Simulation summary

r2SCAN+rVV10 gives Ge₂ClF₃ (P2₁2₁2₁, #19) a bulk modulus K of 13 GPa.
r²SCAN gives Ni₅Hf (F4̄3m, #216) a magnetic moment of 0.24 μB per atom.
r2SCAN+rVV10 predicts that wurtzite BeS has a volume per atom of 14.4 Å³ per atom.
r²SCAN predicts that a (0001) slab of Al₂SiSe (R32, #155) (remark: may be polar) has a surface energy γ of 0.55 J/m2.
r2SCAN+U+rVV10 gives a (011̄1) slab of NiN₂O₆ (P3₂21, #154) a surface energy γ of 0.21 J/m2.
HSE06 gives Pt₃OsSb₃As₃Te₂ (P2₁, #4) a computed minimum direct band gap of 0.71 eV and a computed band gap with SOC of 0.44 eV.
r2SCAN+rVV10 predicts that In₂HgSe₂S₂ (F4̄3m, #216) has a volume per atom of 24.8 Å³ per atom.
r²SCAN gives Tc₂₈Ti₃₀Ba (P4/mmm, #123) a theoretical density of 7.56 g cm⁻³, an energy above the convex hull of competing phases of 38 meV/atom, an E_coh per atom of 5.86 eV atom⁻¹ and a density of states at the Fermi level of 0.78 per eV per atom.